AgCrO4 (space group No. 14) was studied in r²SCAN, where its mean Ag spin moment together with the spin it induces in its surroundings equals 0.63 μ_B. MnCrN2 (space group No. 194) was studied in r²SCAN (remark: With all its spins parallel, the crystal lies 98 meV per spin above this order in r2SCAN, which is far less than in the model. So its spins don't follow the model, and none of these values can be relied on), where its mean Mn spin moment together with the spin it induces in its surroundings equals 3.88 μ_B and its mean Cr spin moment together with the spin it induces in its surroundings equals 1.3 μ_B.